A B atom occupying a Si lattice site neighboring a B atom occupying a Si lattice site in α-quartz SiO2 (charge -1, spin 1/2, about C1 symmetry, nucleus: O with 1 B at 1.43 Å and 1 Si at 1.59 Å, 2.39 Å from the atom with the most spin) was studied in DD-PBE0 on HSE06 geometries, where its isotropic hyperfine parameter a for ¹⁷O equals -8.53 MHz, its anisotropic part b of the ¹⁷O hyperfine interaction (A∥ = a_iso + 2b) equals -7.98 MHz, its ¹⁷O quadrupole coupling constant equals -6.70 MHz and its site spin magnetisation (Voronoi-cell integration) equals 0.040 electrons.
A Cu atom occupying a Hf lattice site in monoclinic HfO2 (charge -1, spin 1, about C1 symmetry, nucleus: O with 1 Cu at 1.92 Å and 2 Hf at 2.03 to 2.10 Å, 1.92 Å from the atom with the most spin, mean of 2 alike) was studied in PBEsol on HSE06 geometries (remark: the ground state is unsure), where its isotropic hyperfine parameter a for ¹⁷O equals -28.5 MHz, its anisotropic part b of the ¹⁷O hyperfine interaction (A∥ = a_iso + 2b) equals -14.1 MHz, its ¹⁷O quadrupole coupling constant equals -4.66 MHz and its site spin magnetisation (Voronoi-cell integration) equals 0.182 electrons.